* pristine iridium (111) substrate, surface Ir atom (bonded to H and 9 Ir; level with the adsorbate-free surface's top heavy atom; one of 2 alike) beside reacted Si2H6 (split into H2Si2 (on Ir) and 4 × H (on Ir)), areal coverage of 0.98 per square nanometer: r2SCAN+rVV10 (remark: other products may be lower) bonded Ir–H distance 1.95 Å, min. Ir-Ir bond distance 2.62 Å, max. Ir-Ir bond distance 2.76 Å